DFT results

When one He atom in amorphous CaMgSi2O6 is calculated with transition-state theory on r2SCAN+rVV10 (remark: not checked against measurements; a learned potential made the glass; uncertain by an order of magnitude or more; a real film may be far more permeable; in some cells what the saddle joins is unconfirmed, or the barrier is only a lower bound for its path), the log10 permeability in mol/(m s Pa) at 25 °C (dilute-gas limit, median of 5 cells) is -28.3, the log10 permeability in mol/(m s Pa) at 200 °C (dilute-gas limit, median of 5 cells) is -22.7, the log10 permeability in mol/(m s Pa) at 400 °C (dilute-gas limit, median of 5 cells) is -19.9 and the log10 permeability in mol/(m s Pa) at 900 °C (dilute-gas limit, median of 5 cells) is -17.1. We ran transition-state theory on r2SCAN+rVV10 on one H2 molecule in Ta3N5 glass (remark: not checked against measurements; a learned potential made the glass; for the intact gas, which may also react with the glass; may be too low, as a cell with no path isn't counted; uncertain by an order of magnitude or more; a real film may be far more permeable) and found that its log10 permeability in mol/(m s Pa) at 25 °C (dilute-gas limit, median of 2 cells) is -45.6, its log10 permeability in mol/(m s Pa) at 200 °C (dilute-gas limit, median of 2 cells) is -33.8 and its log10 permeability in mol/(m s Pa) at 400 °C (dilute-gas limit, median of 2 cells) is -27.8. When one NH3 molecule in amorphous Si40O70 cell representing SiOₓ at x = 1.75 is calculated with transition-state theory on r2SCAN+rVV10 (remark: not checked against measurements; the glass is a bond-switching model; uncertain by an order of magnitude or more; a real film may be far more permeable; in some cells a lower path may be missing), the log10 permeability in mol/(m s Pa) at 200 °C (dilute-gas limit, median of 5 cells) is -21.9, the log10 permeability in mol/(m s Pa) at 400 °C (dilute-gas limit, median of 5 cells) is -20.1 and the log10 permeability in mol/(m s Pa) at 900 °C (dilute-gas limit, median of 5 cells) is -18.1. We ran transition-state theory on rev-vdW-DF2 on r2SCAN+rVV10 geometries on one Kr atom in organosilicate glass (SiCOH) with CH3/Si = 1 (Si22C22O33H66 model) (remark: not checked against measurements; the glass is a bond-switching model; uncertain by an order of magnitude or more; a real film may be far more permeable; in some cells the gas only turns or shifts at the saddle, or the top is approximate, as no saddle converged, or what the saddle joins is unconfirmed, or the barrier is only a lower bound for its path, or one of the path's saddles is unconfirmed, so the barrier may be too low) and found that its log10 permeability in mol/(m s Pa) at 25 °C (dilute-gas limit, median of 5 cells) is -21.9, its log10 permeability in mol/(m s Pa) at 200 °C (dilute-gas limit, median of 5 cells) is -19.0 and its log10 permeability in mol/(m s Pa) at 400 °C (dilute-gas limit, median of 5 cells) is -17.4. We ran transition-state theory on r2SCAN+rVV10 on one Ar atom in amorphous Hf2Si2O5N2 (at one cell's bottleneck, in a ring of 2 Hf, 4 Si, 2 N and 4 O atoms, centred 1.83 Å from the nearest atom of the undisturbed glass, closest contact Ar to O 2.43 Å) (remark: not checked against measurements; a learned potential made the glass; uncertain by an order of magnitude or more; a real film may be far more permeable) and found that its log10 permeability coefficient (mol m⁻¹ s⁻¹ Pa⁻¹) for that cell at 25 °C, dilute gas is -65.0, its log10 permeability coefficient (mol m⁻¹ s⁻¹ Pa⁻¹) for that cell at 200 °C, dilute gas is -46.3, its log10 permeability coefficient (mol m⁻¹ s⁻¹ Pa⁻¹) for that cell at 400 °C, dilute gas is -36.9 and its log10 permeability coefficient (mol m⁻¹ s⁻¹ Pa⁻¹) for that cell at 900 °C, dilute gas is -27.3. We ran transition-state theory on r2SCAN on r2SCAN+rVV10 geometries on one N2 molecule in Al3O3N glass (remark: not checked against measurements; a learned potential made the glass; for the intact gas, which may also react with the glass; uncertain by an order of magnitude or more; a real film may be far more permeable; in some cells the gas is partly an ion, which semilocal DFT favours, or one of the path's saddles is unconfirmed, so the barrier may be too low, or a lower path may be missing) and found that its log10 permeability in mol/(m s Pa) at 25 °C (dilute-gas limit, median of 5 cells) is -105.7, its log10 permeability in mol/(m s Pa) at 200 °C (dilute-gas limit, median of 5 cells) is -72.4 and its log10 permeability in mol/(m s Pa) at 400 °C (dilute-gas limit, median of 5 cells) is -55.6. When one Ar atom in InGaZnO4 glass (at one cell's bottleneck, in a ring of 3 Ga, 1 In, 1 Zn and 5 O atoms, centred 1.09 Å from the nearest atom of the undisturbed glass, closest contact Ar to O 2.53 Å) is calculated with transition-state theory on r2SCAN+rVV10 (remark: not checked against measurements; a learned potential made the glass; bonds of the glass change; a lower path may be missing; the top is approximate, as no saddle converged; uncertain by an order of magnitude or more; a real film may be far more permeable), the log10 permeability coefficient (mol m⁻¹ s⁻¹ Pa⁻¹) for that cell at 25 °C, dilute gas is -82.2, the log10 permeability coefficient (mol m⁻¹ s⁻¹ Pa⁻¹) for that cell at 200 °C, dilute gas is -57.1 and the log10 permeability coefficient (mol m⁻¹ s⁻¹ Pa⁻¹) for that cell at 400 °C, dilute gas is -44.4. When one Xe atom in SiO2 glass of ordinary density modelled by the bond-switching method (at one cell's bottleneck, in a ring of 8 Si and 8 O atoms, centred 2.06 Å from the nearest atom of the undisturbed glass, closest contact Xe to O 2.81 Å) is calculated with transition-state theory on r2SCAN+rVV10 (remark: not checked against measurements; the glass is a bond-switching model; uncertain by an order of magnitude or more; a real film may be far more permeable), the log10 permeability coefficient (mol m⁻¹ s⁻¹ Pa⁻¹) for that cell at 25 °C, dilute gas is -56.7, the log10 permeability coefficient (mol m⁻¹ s⁻¹ Pa⁻¹) for that cell at 200 °C, dilute gas is -41.1, the log10 permeability coefficient (mol m⁻¹ s⁻¹ Pa⁻¹) for that cell at 400 °C, dilute gas is -33.2 and the log10 permeability coefficient (mol m⁻¹ s⁻¹ Pa⁻¹) for that cell at 900 °C, dilute gas is -25.1.